When a Zn atom (bonded to 3 O; to 4 O without the defect; 1.89 Å from the defect) at an O vacancy holding one H (charge -1; as H on metal; the missing O was bonded to 1 Ga and 3 Zn; nearest metals Zn at 1.8 Å, Zn at 1.9 Å, Zn at 1.9 Å, Ga at 2.3 Å and Zn at 3.2 Å) in amorphous Ga-Zn oxide (Ga:Zn = 1:2) is calculated with HSE06 on r2SCAN geometries (remark: such values missed their lab check; a learned potential made the glass; metals trap two of the electrons, and in HSE06 such forms are almost never as stable as charge +1), the nuclear quadrupole coupling constant C_Q of ⁶⁷Zn is 15.6 MHz.
When a Zn atom (with a share of the trapped electrons; neighbours O at 1.97, 2.00 and 2.05 Å; nearest metal In at 2.55 Å; 1.98 Å from the defect) at an O vacancy with one H 4.0 Å away (charge -1; as H on metal; the missing O was bonded to 4 Zn; the metals nearest to the vacant site are In at 1.9 Å, Zn at 2.0 Å, Zn at 2.0 Å, Zn at 2.0 Å and In at 3.2 Å) in amorphous In-Zn-O with In:Zn = 1:5 is calculated with HSE06 on r2SCAN geometries (remark: such values missed their lab check; a learned potential made the glass; it may ionize in a larger cell; metals trap two of the electrons, and in HSE06 such forms are almost never as stable as charge +1), the nuclear quadrupole coupling constant C_Q of ⁶⁷Zn is 20.4 MHz and the quadrupolar asymmetry is 0.38.
When a Zn atom (bonded to 4 O; 3.84 Å from the defect) (the lower in coupling of 2 such) at an O vacancy holding one H (charge -1; as H on metal; the missing O was bonded to 1 Ga and 2 Zn; nearest metals Ga at 1.5 Å, Zn at 1.5 Å, Zn at 1.9 Å, Zn at 3.1 Å and Zn at 3.2 Å) in amorphous Ga-Zn-O with Ga:Zn = 1:5 is calculated with r2SCAN (remark: such values missed their lab check; a learned potential made the glass; it may ionize in a larger cell; metals trap two of the electrons, and in HSE06 such forms are almost never as stable as charge +1; the sign means little, as η is near 1), the nuclear quadrupole coupling constant C_Q of ⁶⁷Zn is 21.0 MHz and the quadrupolar asymmetry is 0.91.
When a Zn atom (bonded to 4 O at 1.91 to 2.11 Å) (the higher in coupling of 2 such) in amorphous Ga-Zn-O with Ga:Zn = 1:1 (quenched sample no. 7, free of defects) is calculated with HSE06 on r2SCAN geometries (remark: such values missed their lab check; a learned potential made the glass), the nuclear quadrupole coupling constant C_Q of ⁶⁷Zn is 38.2 MHz.